clean NiSi(010) slab (Miller indices referred to the Pnma cell with b shortest), surface Ni atom (bonded to 5 Si, and to Ta of the adsorbate; level with the adsorbate-free surface's top heavy atom) beside reacted Ta(NMe2)5 (split into C8H24N4Ta (on Ni and Si) and C2H6N (on Ni and Si)), areal coverage of 0.44 per square nanometer / r2SCAN ΔSCF on r2SCAN+rVV10 geometries (remark: its lab check passed, but had no case like this; the thin slab distorts; the surface is metastable, as it has a lower form; other products may be lower) / Ni 2p3/2 core-level shift with respect to the substrate line: -0.38 eV / initial-state term of ΔEB(Ni 2p3/2) relative to the substrate line: -0.30 eV / final-state relaxation term in BE(Ni 2p3/2) − BE(substrate Ni 2p3/2): -0.08 eV